Computed values

Compound & Space group & Case & Functional & Result \\
\hline
TiMo3S2Se6 & Cm & N substituting for S (next to 3 Mo), 1 in 4 & rVV10 & density of states within about 0.4 eV of the Fermi level 0.403 states/eV per atom \\
HfTi4MoN6 & C2/m & - & BEEF-vdW & density of states within about 0.4 eV of the Fermi level 0.424 states/eV per atom \\
Sr3Pd & Cmcm & - & hybrid DFT (HSE06) & density of states within about 0.4 eV of the Fermi level 0.582 states/eV per atom \\
Mg2Co3Ga & R-3m & neutral gallium on the cobalt site (GaCo), 24 atoms per supercell & HISS & density of states within about 0.4 eV of the Fermi level 0.229 states/eV per atom; spin polarisation near the Fermi level -3.07 %; net spin moment of the cell 20.34 μB; largest spin moment on one atom 1.933 μB \\